DFT results

copper(I) hexafluoroantimonate (R-3) by SevenNet-l3i5 (machine-learned potential) (remark: without LO-TO splitting) -> ω_max(Γ) 485 1/cm
Mg2GeSe4 (Fd-3m), at 1.5 GPa by HSE06 -> theoretical minimum direct energy gap 0.240 eV [experiment: Mg2GeSe4 (orthorhombic, Pnma) at ambient pressure: band gap 2.02 eV (single crystal)]
HfNb3CN3 (Pm-3m) by HSE06 -> Poisson's ratio (Hill) 0.274, longitudinal wave velocity of the polycrystalline aggregate 7.541 km s⁻¹, transverse acoustic velocity v_T in polycrystalline form 4.205 km s⁻¹, Debye temperature from elastic constants 628.6 K
ZnZrIrNi (F-43m) by SevenNet-l3i5 (machine-learned potential) (remark: without LO-TO splitting) -> ω_max(Γ) 144 1/cm
Pd5GeSi4 (P4/mmm), on the lattice of Ru5GeSi4 by PBEsol -> bulk resistivity at room temperature 11.7 μΩ-cm
TiNbGa6 (P4/mmm) by PBEsol -> formation energy from the elements -0.41 eV per atom
ordered W0.5Mo0.5Rh (P4/mmm) by r²SCAN (remark: without LO-TO splitting) -> ω_max(Γ) 221 1/cm
Sn5S2Te3 (Cm) by PBEsol -> isotropic shear modulus μ (Hill approximation) 27.90 GPa, E_VRH 69.65 GPa, Poisson's ratio (Hill) 0.248, longitudinal wave velocity of the polycrystalline aggregate 3.663 km s⁻¹, transverse acoustic velocity v_T in polycrystalline form 2.120 km s⁻¹, Debye temperature from elastic constants 231.2 K